Calculated properties

Q: What does DD-PBE0 on HSE06 geometries give for a defect pair of gallium-site iron and gallium-site calcium (Fe_Ga–Ca_Ga) in wurtzite gallium mononitride [P63mc, no. 186] (spin-5/2 center with charge +1, near-Cs symmetry) (remark: the ground state is unsure)?
A: The total spin population on the Ca atoms is 0.04 electrons, the total spin population on the Fe atoms is 3.52 electrons, the total spin population on the Ga atoms is 0.10 electrons and the total spin population on the N atoms is 1.34 electrons.

Task: estimate the DD-PBE0 on HSE06 geometries result for a defect pair of gallium-site zinc and gallium-site hafnium (Zn_Ga–Hf_Ga) in beta-gallia [C2/m, no. 12] (charge +1, spin 1/2, on the Ga site with 4 O at a mean 1.84 Å and the Ga site with 6 O at a mean 2.00 Å, about C1 symmetry, nucleus: Ga with 6 O at 1.92 to 2.06 Å, 2.02 Å from the atom with the most spin).
Answer: ∫(ρ↑ − ρ↓) dV over the atom's Voronoi cell -0.005 electrons